Computed values

| formula | space group | system | theory | remark | result |
|---|---|---|---|---|---|
| silicon (100) surface in the 2×1 reconstruction with one fluorine atom at each end of every dimer | - | etch step (*Si)2SiF2 + H2O(g) → (*Si)SiF2(OH) + *SiH (H2O breaking the Si-Si back bond; once the site has reacted with 1 F2), simulation box with 1.18 nm² in-plane area | rev-vdW-DF2//r2SCAN+rVV10 | r2SCAN+rVV10 missed its lab check on barriers | activation barrier (from the adsorbed state) 0.99 eV; transition-state energy (relative to the separated reactants) 0.51 eV; reverse barrier 1.43 eV |
| 4H-SiC | P6₃mc | (Fᵢ + O_C) complex, 4H polytype, charge 0, spin 1/2, on the quasi-cubic site of C, about Cs symmetry, nucleus: Si with 4 C at 1.89 to 1.90 Å, 3.3 Å from the atom with the most spin | PBEsol on HSE06 geometries | - | net spin on the atom (in its Voronoi cell) 0.018 electrons |
| MoAl₅ | R3̄c | v_Al center, Wyckoff multiplicity 12, site symmetry 3. | PBEsol + dilute-defect thermodynamics | the same calculation in r2SCAN missed its lab check on diffusion in compounds | effective (Arrhenius) formation energy at 300 °C (stoichiometric crystal) 1.11 eV; effective (Arrhenius) formation energy at 300 °C (0.2 at.% excess Al) 1.26 eV; effective (Arrhenius) formation energy at 300 °C (0.2 at.% excess Mo) 0.74 eV |
| bare W(110) | - | reaction MoCl5 → MoCl4* + Cl* at a full inhibitor layer of benzaldehyde (bound by benzaldehyde → C7H5O* + ½ H2; 2.0 per nm²), 1.48 nm² cell | rev-vdW-DF2//r2SCAN+rVV10 | not checked against measurements; other bonds change too; the inhibitors move aside, over an unknown barrier | reaction energy (from the separated reactants to the adsorbed products) -0.78 eV |
| exchange reaction NbI₅(g) + SiH₂Cl₂(g) → NbClI₄(g) + SiH₂ClI(g) | - | - | ωB97X-D3(BJ) | - | Nb-Cl distance (new bond in the first product) 2.30 Å; Nb-Cl Mayer bond order (new bond in the first product) 1.17; Hirshfeld charge on the Nb in the first product 0.51 e; Si-I distance (new bond in the second product) 2.41 Å; Si-I Mayer bond order (new bond in the second product) 1.18; Hirshfeld charge on the Si in the second product 0.30 e |
| isolated O adatom on an unsupported GaSe monolayer | - | - | rev-vdW-DF2 | the same atoms are lower as another defect; not checked against measurements | binding energy of the free neutral atom to the sheet (positive if bound) 3.39 eV |
| Ru(0001) with 4.0 Cl per nm² on its terrace | - | etch step *RuO2 + *Cl → RuO2Cl(g) (the Ru is an adatom, and takes Cl from the terrace), 1.01 nm² cell | r2SCAN+rVV10 | not checked against measurements; the open-shell product is less sure | reaction energy (to the separated products) 5.36 eV; desorption energy of the gaseous product 4.76 eV; desorption energy of the gaseous product (from its lowest adsorbed form found) 4.90 eV |
| free-standing β-Ga₂O₃ (001) slab (C2/m phase) with 4 cation layers | - | indexed with a = 12.2 Å, b = 3.0 Å, c = 5.8 Å, no adsorbates | r2SCAN+rVV10 | not checked against measurements; it may have no barrier to the lower form; only metastable | spacing between cation layers 1 and 2 (counted from the face with the higher vacuum level) 2.755 Å; spacing between cation layers 2 and 3 (counted from the face with the higher vacuum level) 2.993 Å; spacing between cation layers 3 and 4 (counted from the face with the higher vacuum level) 2.880 Å |
| monolayer MoS₂ with 11.5 Cl per nm² adsorbed | - | removal of one surface atom as MoCl5(g), periodic surface cell, 1.40 nm² in area | RPBE//r2SCAN+rVV10 | not checked against measurements; a rebuilt layer, which a real surface needn't reach; an upper bound | removal energy (at the easiest site found, with any ligands taken from the surface) -0.63 eV |
| Br-loss channel forming CrO⁻ in DEA to gaseous CrOBr | - | - | PBE0-D3(BJ)//ωB97X-D3(BJ) | not checked against measurements; a ground state's spin is unsure | thermochemical threshold energy at 0 K 2.49 eV |
| amorphous 2:1:1 indium-gallium-zinc oxide | - | In atom (bonded to 5 O; to 6 O without the defect; 3.67 Å from the defect) at interstitial H (charge -1; as H on metal; nearest metals Zn at 1.6 Å, In at 1.8 Å, In at 3.2 Å, In at 3.4 Å and Ga at 3.5 Å) | LAK on r2SCAN geometries | such values missed their lab check, which had only other elements; a learned potential made the glass; usually not the lowest form at this charge; includes a lasting rearrangement of the glass | quadrupole coupling C_Q of ¹¹⁵In 352 MHz |
| α-quartz SiO2 | P3221 | B on Si's site next to interstitial H, charge -1, spin 1/2, about C1 symmetry, nucleus: O with 2 Si at 1.60 to 1.61 Å, 2.38 Å from the atom with the most spin | r2SCAN on HSE06 geometries | this charge is never the stable one; in a test radical the isotropic part was over 25% off the all-electron value | isotropic ¹⁷O hyperfine coupling a -28.2 MHz; axial ¹⁷O hyperfine coupling b (A∥ = a + 2b) -3.93 MHz |
| amorphous Al2O3 with 7.2 OH per nm² | - | Si atom (bonded to 2 F, and to O of the surface) of intact adsorbed SiF2, coverage 0.90 per nm² | r2SCAN ΔSCF on r2SCAN+rVV10 geometries | not checked against measurements; one small patch, and a learned potential made the glass; the surface is metastable, as it has a lower form; a bond of the surface opens | core-level Si 2p3/2 binding-energy shift (relative to Si bonded to 2 F in gaseous SiF2) -3.05 eV; initial-state part of the Si 2p3/2 shift (relative to Si bonded to 2 F in gaseous SiF2) -1.31 eV; final-state (screening) part of the Si 2p3/2 shift (relative to Si bonded to 2 F in gaseous SiF2) -1.74 eV |
| AlN | P6₃mc | extrinsic SF on (0001) | r2SCAN | not checked against measurements | fault energy 318 mJ/m²; fault energy before relaxation 339 mJ/m² |
| vacant O site in amorphous Ga–Zn oxide (Ga:Zn = 1:1) | - | mean over O[1Ga+3Zn] environments | r2SCAN | a learned potential made the glass; not checked against measurements | energy relative to the average O site (charge +2) 0.03 eV |
| a 3-atom Pt cluster on bare GaN(10-10) | - | lowest form found, unreacted with the surface | rev-vdW-DF2 | the same calculation in r2SCAN+rVV10 missed its lab check | binding energy per atom against isolated adatoms (positive if bound) 0.48 eV; energy to detach one atom as an isolated adatom 0.99 eV; energy per atom relative to the bulk metal 1.39 eV |
| gaseous AsO2(OH) | - | name: hydroxodioxoarsenic | PBE0-D3(BJ)//ωB97X-D3(BJ) | not checked against measurements | vertical ionization energy 11.89 eV; adiabatic ionization energy 11.41 eV; vertical electron affinity 0.89 eV; adiabatic electron affinity 2.42 eV; anion vertical detachment energy 3.49 eV |
| SiHCl₂ + H₂ abstraction channel of the gas-phase H + SiH₂Cl₂ reaction | - | - | r2SCAN-D4//ωB97X-D3(BJ) | the same calculation in ωB97M-V missed its lab check on activation energies | activation enthalpy at 298 K (from separated reactants, doublet path) -12.2 kJ/mol |
| MoO adsorbed on Mo/Si-terminated tetragonal MoSi2(110) | - | - | rev-vdW-DF2 | - | net Bader charge on the adsorbate -0.50 e; work function change on adsorption (one adsorbate per 1.25 nm²) -0.06 eV; highest harmonic wavenumber of the adsorbate 678 cm-1 |
| Cu (111), bare | - | reaction [C2H2N3]* + HfCp(NMe2)3 → NMe2* + [C2H2N3]Hf(C5H5)(NMe2)2* (HfCp(NMe2)3 = (cyclopentadienyl)tris(dimethylamido)hafnium) at a full inhibitor layer of 1,2,4-triazole (bound by triazole → C2H2N3* + ½ H2; 5.4 per nm²), surface cell area 1.48 nm², p = 10 Pa | transition-state theory on rev-vdW-DF2//r2SCAN+rVV10 | not checked against measurements; a structure isn't fully relaxed; from a constrained structure, not a true saddle; with estimated vibrations | log10 of the rate constant of the reaction from the adsorbed state in s⁻¹ (250 °C) -18.0 |
| gas-phase reaction ZnH(OH) → Zn(OH) + H | - | - | CCSD(T)//PBE0-D3(BJ) | - | bond dissociation enthalpy at 298 K 348.6 kJ/mol |
| monoclinic ZrO₂ | P2₁/c | Au_Zr center, energetically preferred configuration in each charge state | HSE06 | not checked against measurements | lowest principal value of the elastic dipole (positive if it expands the crystal) (charge +1, Fermi level at the valence band top) -10.1 eV; middle principal value of the elastic dipole (positive if it expands the crystal) (charge +1, Fermi level at the valence band top) 0.7 eV; highest principal value of the elastic dipole (positive if it expands the crystal) (charge +1, Fermi level at the valence band top) 7.9 eV |
| polar orthorhombic (Pca21) HfO₂ with Bi on 6.25% of the cation sites and compensating vacancies on 1.56% of the O sites | - | fully relaxed, single Hf₃₀Bi₂O₆₃ SQS | r2SCAN | - | mean static permittivity (at fixed strain) 22.8; static permittivity along the long axis a (at fixed strain) 20.3; static permittivity along b (at fixed strain) 24.0; static permittivity along the polar axis c (at fixed strain) 24.0 |
| amorphous InGaZnO₄ quenched at 270 K/ps | - | Ga atom (bonded to 5 O; 2.69 Å from the defect) at an O vacancy (charge +2; the missing O was bonded to 1 Ga and 2 Zn; nearest metals Zn at 2.2 Å, Zn at 2.4 Å, Ga at 2.5 Å, Ga at 2.7 Å and Ga at 2.7 Å) | r2SCAN | not checked against measurements; a learned potential made the glass; includes a lasting rearrangement of the glass; without the cell's charged background, about 0.2 eV higher per unit of positive charge; with the core hole its sign may differ | initial-state Ga 1s binding-energy shift (relative to its element's mean in the defect-free film) -0.19 eV; initial-state Ga 1s binding-energy shift (relative to the same atom without the defect) 0.28 eV |